Computed values

| compound | space group | system | method | remark | result |
|---|---|---|---|---|---|
| gas-phase reaction NbMe5 → NbMe4 + Me | - | - | a collision-limit estimate on CCSD(T)//PBE0-D3(BJ) | not checked against measurements | log10 of an upper bound on the high-pressure rate constant in s⁻¹ (200 °C) -3.0; log10 of an upper bound on the high-pressure rate constant in s⁻¹ (300 °C) 0.8; log10 of an upper bound on the high-pressure rate constant in s⁻¹ (400 °C) 3.5 |
| first intermediate in the aqueous cleavage of the Si-O bond of Si(OH)3-OAl(OH)3⁻ (a cluster model of a silicate of Al) by HF | - | 3 further explicit waters, etchant at 1 mol/L, associative path; at this point: adduct | ωB97M-V/SMD//B3LYP-D4 | - | Si-O Wiberg bond order (bond to the leaving group) 0.74; intrinsic atomic orbital charge on the central Si 1.89 e; intrinsic atomic orbital charge on the leaving O -1.08 e; Si-F Wiberg bond order (new bond) 0.39 |
| Ca-substituted m-phase HfO₂ (P21/c) with a Ca cation fraction of 3.12% and a compensating O-vacancy fraction of 1.56% | - | polar-phase (111) in-plane lattice, ε_∥ = -2%, this phase in its lowest-energy epitaxial orientation, single quasirandom Hf₃₁CaO₆₃ supercell | r2SCAN+rVV10 | the monoclinic phase is strongly distorted | density 9.982 g/cm³; effective polar phonon frequency 307 cm-1 |
| reaction between adsorbed RhH(PF₃)₄ and one hydrogen adatom giving surface-bound Rh(PF₃)₄ and H₂ on the Si-terminated (011) face of MnP-structured RhSi (axes chosen so that b < a < c) | - | - | optB88-vdW//rev-vdW-DF2 | this method puts whole depositions too far uphill | reaction energy (each species adsorbed separately) -0.32 eV |
| isolated system of one neutral neon atom and one neutral xenon atom | - | lowest-energy electronic state found | scalar-relativistic r2SCAN | - | highest occupied orbital energy (1.8 Å apart) -5.73 eV; highest occupied orbital energy (2 Å apart) -6.68 eV; highest occupied orbital energy (2.2 Å apart) -7.40 eV; highest occupied orbital energy (2.4 Å apart) -7.89 eV; highest occupied orbital energy (2.6 Å apart) -8.19 eV; highest occupied orbital energy (2.8 Å apart) -8.37 eV |
| oxygen vacancy in amorphous Ga–Zn–O (Ga:Zn = 2:1) | - | structure 8, 168 atoms per cell | HSE06 + transition-state theory with r2SCAN prefactors | a learned potential made the glass; not checked against measurements; corrected for the glass's own relaxation | log10 of the defect's diffusivity in cm²/s (at 100 °C, Fermi level at the conduction band minimum, with trapping at charge 0) -34.7; log10 of the defect's diffusivity in cm²/s (at 200 °C, Fermi level at the conduction band minimum, with trapping at charge 0) -27.6; log10 of the defect's diffusivity in cm²/s (at 300 °C, Fermi level at the conduction band minimum, with trapping at charge 0) -23.0; log10 of the defect's diffusivity in cm²/s (at 400 °C, Fermi level at the conduction band minimum, with trapping at charge 0) -19.8 |
| substrate-free ultrathin film of anatase-type TiO₂ (parent space group I41/amd, (112) orientation, 6 cation layers) | - | 4 H₂O adsorbed on each surface per 29 Å² cell | r2SCAN+rVV10 | not checked against measurements | change from the bulk in the spacing between cation layers 1 and 2 (counted from the surface, mean of both faces) -0.6 %; change from the bulk in the spacing between cation layers 2 and 3 (counted from the surface, mean of both faces) 0.3 %; change from the bulk in the spacing between cation layers 3 and 4 (counted from the surface, mean of both faces) -0.1 % |
| In-Ga-O in the amorphous phase (In:Ga at. ratio 2:1) | - | O atom (bonded to 3 In and 1 Ga; 3.05 Å from the defect) at an O vacancy (charge +2; the missing O was bonded to 3 In and 1 Ga; nearest metals Ga at 2.1 Å, In at 2.2 Å, In at 2.6 Å, In at 2.6 Å and Ga at 3.3 Å) | LAK on r2SCAN geometries | such values missed their lab check; a learned potential made the glass | quadrupole coupling C_Q of ¹⁷O 3.93 MHz |
| amorphous phase of InGaZnO₄ (270 K/ps quench) | - | O atom (bonded to 2 In, 1 Ga and 1 Zn; 3.25 Å from the defect) at an O vacancy (charge 0; the missing O was bonded to 1 In, 2 Ga and 1 Zn; nearest metals In at 1.2 Å, Ga at 1.7 Å, Ga at 2.3 Å, Zn at 2.6 Å and In at 3.6 Å) | HSE06 on r2SCAN geometries | such values missed their lab check; a learned potential made the glass | quadrupole coupling C_Q of ¹⁷O 2.28 MHz |
| CO adsorbed on TiN(111), with a full layer of NH in the places of the next N | - | coverage 1.08 per nm², intact | r2SCAN+rVV10 | an idealized termination; a bond of the surface opens | shortest bond from adsorbate C to surface N 1.21 Å; largest change in C-O bond length on adsorption 0.045 Å |
| triply charged cation [Mo(NH₂OH)(H₂O)₅]³⁺ in water | - | octahedral, quartet, ligand bound by 1 O on N, protonated at amine N; ligand, in any protonation state: hydroxylamine | ωB97M-V/SMD//B3LYP-D4 with no outer waters | - | HOMO energy -9.138 eV; LUMO energy (may be a diffuse state) 0.237 eV; continuum solvation energy -1865.0 kJ/mol; dipole moment (about the center of mass) 6.99 D |
| intermediate in the aqueous oxidation of the Si-Si bond of Si(SiH3)(OH)F-SiH3 (a cluster model of silicon) by peracetic acid | - | 3 further explicit waters, etchant at 1 mol/L, multistep oxidation; at this point: adduct | ωB97M-V/SMD//B3LYP-D4 | - | Si-Si Wiberg bond order (bond to the leaving group) 0.91; intrinsic atomic orbital charge on the central Si 1.12 e; intrinsic atomic orbital charge on the leaving Si 0.31 e |
| α-cristobalite SiO₂ (101) with silanol number α_OH = 4.9 nm⁻² (single silanols) | - | surface O atom (bonded to Si, and to In of the adsorbate; 0.3 Å below the adsorbate-free surface's top heavy atom) beside the adsorbed product of the step O-InMe2* + O3 → O-InMe(OOOMe)* (earlier: InMe3 binds at O-H and loses Me as CH4), 0.61 nm⁻² coverage | r2SCAN ΔSCF on r2SCAN+rVV10 geometries | its lab check passed, but had no case like this; the product may have lower forms | core-level O 1s binding energy (from the vacuum level of the adsorbate-free surface, calibrated to one measured line) 536.27 eV; core-level O 1s binding-energy shift (relative to the substrate's own line) -1.70 eV; initial-state part of the O 1s shift (relative to the substrate's own line) -1.12 eV; final-state (screening) part of the O 1s shift (relative to the substrate's own line) -0.58 eV |
| Ru(0001) (clean surface) | - | ordered monolayer of the carboxylic acid C9H18O2 (R-COOH → RCOO* + ½ H2, R = octyl), 5.29 molecules/nm², 1 per cell | rev-vdW-DF2 | this kind of calculation missed its lab check | monolayer thickness (from the uncoated surface's top atom to the molecules', not counting H) 12.2 Å |
| free sheet of graphene | - | one impact of a neutral 35 eV Ar atom, incident along the normal, aimed at a point 0.1 Å from the middle of the widest gap between the top atoms, on a line that passes 1.32 Å from C at the top and 1.36 Å from C at the top, slab at 0 K, depths below the host's highest atom, negative above it | r2SCAN molecular dynamics | one trajectory, not a mean | kinetic energy of the projectile (at 1 fs) 35.02 eV; kinetic energy of the projectile (at 6 fs) 34.55 eV; kinetic energy of the projectile (at 11.1 fs) 31.17 eV; kinetic energy of the projectile (at 16.8 fs) 18.79 eV; kinetic energy of the projectile (at 19.7 fs) 11.60 eV; kinetic energy of the projectile (at 31.8 fs) 0.08 eV |
| In-Zn-O in the amorphous phase (In:Zn at. ratio 1:2) | - | O atom (bonded to 1 In and 2 Zn; 3.61 Å from the defect) at interstitial H (charge -1; as H on metal; nearest metals Zn at 1.6 Å, In at 2.0 Å, Zn at 2.3 Å, Zn at 2.8 Å and In at 3.3 Å) | DFT-r2SCAN | such values missed their lab check; a learned potential made the glass; usually not the lowest form at this charge | quadrupole coupling C_Q of ¹⁷O 5.11 MHz; field-gradient asymmetry η 0.38 |
| otherwise clean Si(001)-2×1 | - | reaction H* + H* → H2(g) (recombinative desorption) at the two atoms of one dimer (Si-H and Sn-H), 2.36 nm² cell | r2SCAN+rVV10 | the surface rearranged as it relaxed | zero-point correction to the activation barrier -0.07 eV; zero-point correction to the reaction energy (to the separated products) -0.13 eV |
| beta-silicon nitride | - | H–C defect pair (Hᵢ–C_Si), charge -3, C1 symmetry, local vibrational mode: the 3rd highest of 3 found about its light atoms, a bend or wag of H across its bond to C | PBEsol at r2SCAN's lattice | further local modes may be missing | harmonic wavenumber 1205 cm-1 |
| GaN (gallium nitride) | - | Ga-site Cr (CrGa), total magnetic moment 2 μB for q = +1 and 3 μB for q = 0 | DFT-r2SCAN | such values missed their lab check | relaxation energy (charge +1, from the geometry of charge 0) 0.66 eV; Huang Rhys factor (charge +1, from the geometry of charge 0) 11; effective phonon energy (charge +1, along the +1/0 configuration coordinate) 53 meV; relaxation energy (charge 0, from the geometry of charge +1) 0.64 eV; Huang Rhys factor (charge 0, from the geometry of charge +1) 11; effective phonon energy (charge 0, along the +1/0 configuration coordinate) 50 meV |
| isolated system of one neutral chromium atom and one neutral cobalt atom | - | CM-frame energies, classical scattering off the repulsive wall of the lowest electronic state found | scalar-relativistic MP2 | not checked against measurements; less sure, as one determinant describes the pair poorly; far from CCSD(T), as second order isn't enough | momentum-transfer cross section (at 100 eV) 2.88 Å²; momentum-transfer cross section (at 300 eV) 1.84 Å²; momentum-transfer cross section (at 1000 eV) 1.01 Å²; momentum-transfer cross section (at 3000 eV) 0.531 Å² |
| Hf in place of one Si atom 4.6 Å below the Si-terminated NiSi2(111) surface | - | - | RPBE on rescaled rev-vdW-DF2 geometries | the same calculation in rev-vdW-DF2 missed its lab check on pure metals | substitution energy (Hf taken from solid Hf, Si returned to solid Si) 0.07 eV |
| product complex of the gas-phase silylation Ru(acac)2(CO)2 + SiH4 → Ru(SiH3)(acac)(CO)2 + Hacac | - | singlet; Hacac: acetylacetone (enol), acac: acetylacetonate | r2SCAN-D4//ωB97X-D3(BJ) | not checked against measurements | enthalpy at 298 K relative to the separated reactants -30.2 kJ/mol |
| a-In–Ga–Zn–O with cation ratio In:Ga:Zn = 3:1:2 | - | Zn atom (bonded to 4 O; 3.71 Å from the defect) at an O vacancy holding one H (charge +1; as H on metal; the missing O was bonded to 3 In and 1 Ga; nearest metals In at 2.0 Å, In at 2.2 Å, In at 2.3 Å, Ga at 2.8 Å and Zn at 3.2 Å) | LAK on r2SCAN geometries | such values missed their lab check; a learned potential made the glass | quadrupole coupling C_Q of ⁶⁷Zn 33.0 MHz |
| the reaction MoO2(acac)2(g) + 1/4 O2(g) → Mo(s) + 7/2 CH3CHO(g) + 3 CO(g) | - | acac: acetylacetonate | optB88-vdW//rev-vdW-DF2 | this method missed its lab check, putting depositions too far uphill | electronic reaction energy 5.78 eV; reaction free energy with each gas at 1 bar (200 °C) 1.13 eV; reaction free energy with each gas at 1 bar (300 °C) 0.25 eV; reaction free energy with each gas at 1 bar (400 °C) -0.61 eV |
| ZnO (zinc oxide) | - | Zn-site Mg (MgZn), trigonal C_3v center, charge q = 0 | RPBE at r2SCAN's lattice | - | mean distance from Mg to 4 O neighbours (for the defect's Mg) 1.950 Å |
| the gas-phase dissociation GeCl3(OSiMe3) → GeCl3 + OSiMe3 | - | - | ωB97M-V//ωB97X-D3(BJ) | not checked against measurements | bond dissociation energy at 0 K 4.39 eV |
| SiCl₂_ads on rhodium (211) | - | - | rev-vdW-DF2 | some starts fell apart, so it may be short-lived | zero-point energy change on adsorption 0.03 eV; net Bader charge on the adsorbate 0.19 e; work function change on adsorption (one adsorbate per 1.07 nm²) 0.14 eV; highest harmonic wavenumber of the adsorbate 359 cm-1 |
| α-aluminum fluoride | R3̄c, No. 167 | Al-site W (WAl) | DD-RSH-CAM | spin-orbit coupling matters here, and is left out; less sure for a partly filled d or f shell; the carriers may be the host's own; a charge may not be stable; the host's gap may be too wide | transition level above valence band (+3/+2) 3.70 eV; transition level below conduction band (+3/+2) 11.82 eV |
| Pca2₁ Hf₀.₅Zr₀.₅O₂ with 3.12% Mg on cation sites, compensated by vacancies on 1.56% of O sites | - | polar-phase (001) in-plane lattice, ε_∥ = -2%, this phase in its lowest-energy epitaxial orientation, single quasirandom Zr₁₆Hf₁₅MgO₆₃ supercell | DFT (LDA) | not checked against measurements | shortest edge of the pseudocubic cell 4.896 Å; middle edge of the pseudocubic cell 5.084 Å; longest edge of the pseudocubic cell 5.212 Å |
| Ti at the coincidence interface of Cu(111) with bcc Ta(110) | - | preferred site, one solute per 0.78 nm², interface cell of 14:10 surface cells, relative rotation 10.2°, strain applied to Ta 3.1% and -2.7% | DFT-r2SCAN | an idealized interface, with no sites tried inside the Ta | shortest Ti-Cu distance from the solute 2.54 Å; shortest Ti-Ta distance from the solute 2.66 Å; Bader charge of the Ti solute 1.26 e; Hirshfeld magnetic moment of the Ti solute 0.00 μB; Voronoi volume of the Ti solute 13.8 Å³ |
| initially bare Ir(111), after adsorbing 23.6 F per nm² | - | removal of one surface atom as IrF4(g), 0.76 nm² cell | r2SCAN+rVV10 | not checked against measurements; a rebuilt layer, which a real surface needn't reach; an upper bound | removal energy (at the easiest site found, with any ligands taken from the surface) 1.28 eV |
| the gas-phase dissociative ionization e⁻ + Ph → C6H4⁺ (SMILES c1ccccc#1) + H + 2 e⁻ | - | parent molecule: phenyl radical | CCSD(T)//ωB97X-D3(BJ) | not checked against measurements | thermochemical threshold energy at 0 K 12.99 eV |